Computed values

With hybrid DFT (HSE06), we obtain for the (100) surface plane of Cs$_{2}$Ge$_{2}$Se$_{5}$ (C2/c, No. 15) (top layer Se, then Se and Cs, from the bulk band edges) an ionisation energy of 5.58 eV. Calculations on the (110) surface plane of Ga$_{2}$SiTe (I$\bar{4}$2d, No. 122) (top layer Ga, then SiTe, from the bulk band edges) with r2SCAN+rVV10 yield an ionisation energy of 4.92 eV. Calculations on the (100) surface plane of strontium tetraborate (SrB$_{4}$O$_{7}$) (Pmn2$_{1}$, No. 31) (top layer SrO, then B, from the bulk band edges) with DFT (r2SCAN) yield an ionisation energy of 5.03 eV. With hybrid DFT (HSE06), we obtain for the (110) surface plane of alpha-PbO2-type magnesium difluoride (top layer F, then Mg, from the bulk band edges) an ionisation energy of 10.85 eV. Calculations on the (110) surface of CdSiN2 (I-42d) (ending in N over CdSi, from the bulk band edges) with DFT (r2SCAN) yield an ionisation energy of 5.94 eV. With r2SCAN+rVV10, we obtain for the (10$\bar{1}$) surface plane of silver(I) cyanate (AgOCN) (P2$_{1}$/m, No. 11) (top layer O, then C, from the bulk band edges) an ionisation energy of 6.02 eV. With DFT (r2SCAN), we obtain for the (001) surface plane of Gd$_{3}$BiO$_{7}$ (P$\bar{1}$, No. 2) (top layer half a plane of Bi, then 2 O, from the bulk band edges) an ionisation energy of 5.40 eV. Calculations on the (10$\bar{1}$1) surface plane of rhombohedral lanthanum iron oxide (top layer half a plane of LaO, then O, from the bulk band edges) with hybrid DFT (HSE06) yield an ionisation energy of 5.45 eV. Calculations on the (11$\bar{2}$0) surface plane of wurtzite beryllium monoxide (P6$_{3}$mc, No. 186) (top layer BeO, then BeO, from the bulk band edges) with DFT (r2SCAN) yield an ionisation energy of 7.66 eV. Calculations on the (001) surface plane of Zn$_{2}$SnSiAs$_{4}$ (I$\bar{4}$2m, No. 121) (top layer half a plane of Zn, then 2 As, from the bulk band edges) with hybrid DFT (HSE06) yield an ionisation energy of 4.66 eV. With hybrid DFT (HSE06), we obtain for the (010) surface plane of PbTi$_{2}$O$_{6}$ (C2/m, No. 12) (top layer PbTi$_{2}$O$_{6}$, then PbTi$_{2}$O$_{6}$, from the bulk band edges) an ionisation energy of 7.85 eV. Calculations on the (100) surface plane of Ba$_{5}$ZrN$_{4}$F$_{2}$ (Amm2, No. 38) (top layer half a plane of BaF$_{2}$, then Ba$_{2}$N, from the bulk band edges) with DFT (r2SCAN) yield an ionisation energy of 1.85 eV. Calculations on the (01$\bar{1}$2) surface plane of Sr$_{3}$IrO$_{6}$ (R$\bar{3}$, No. 148) (top layer Sr, then 2 O, Sr and 2 O, from the bulk band edges) with hybrid DFT (HSE06) yield an ionisation energy of 4.69 eV. Calculations on the (010) surface plane of SrAg$_{2}$SiSe$_{4}$ (I222, No. 23) (top layer 2 Se, then SrAg$_{2}$Si, from the bulk band edges) with r2SCAN+rVV10 yield an ionisation energy of 4.64 eV. With hybrid DFT (HSE06), we obtain for Ag2MgSiTe4(001) surface (I-42m) (outermost layer a half-occupied layer of Ag, subsurface 2 Te, from the bulk band edges) an ionisation energy of 5.11 eV. With DFT (r2SCAN), we obtain for the (001) surface plane of strontium monoaluminate (SrAl$_{2}$O$_{4}$) (C2, No. 5) (top layer O, then Sr, from the bulk band edges) an ionisation energy of 6.01 eV. Calculations on the (010) surface plane of BaSn$_{2}$S$_{5}$ (Pccn, No. 56) (top layer BaS, then S, from the bulk band edges) with hybrid DFT (HSE06) yield an ionisation energy of 5.23 eV. Calculations on the (20$\bar{1}$) surface plane of Si$_{2}$Se$_{3}$S (Cm, No. 8) (top layer Se, then Se and 2 Si, from the bulk band edges) with hybrid DFT (HSE06) yield an ionisation energy of 6.21 eV. Calculations on the (210) surface of galena (PbS) (Fm-3m) (ending in half a plane of PbS over PbS, from the bulk band edges) with r2SCAN+rVV10 yield an ionisation energy of 4.36 eV. In the lab, PbS (Fm-3m) shows an ionisation energy of 5 eV (photoemission threshold). Calculations on the (211) surface plane of cubic zinc thioindate (top layer half a plane of InS$_{2}$, then ZnInS$_{2}$, from the bulk band edges) with hybrid DFT (HSE06) yield an ionisation energy of 7.77 eV. Calculations on the (010) surface of K2NaTlO3 (P21/c) (ending in K over K and NaTlO, from the bulk band edges) with DFT (r2SCAN) yield an ionisation energy of 4.11 eV. With hybrid DFT (HSE06), we obtain for the (101) surface plane of Ag$_{2}$GaAlSe$_{4}$ (I$\bar{4}$, No. 82) (top layer Se, then Ga, from the bulk band edges) an ionisation energy of 6.24 eV. Calculations on the (100) surface of Sr2ZnHfS5 (Cmc21) (ending in half a plane of Sr2ZnHfS5 over Sr2ZnHfS5, from the bulk band edges) with hybrid DFT (HSE06) yield an ionisation energy of 5.53 eV. Calculations on the (100) surface plane of LaErS$_{3}$ (P2$_{1}$/m, No. 11) (top layer S, then Er (out of ErS), S (out of ErS) and LaS, from the bulk band edges) with hybrid DFT (HSE06) (remark: 4f levels left out) yield an ionisation energy of 5.83 eV.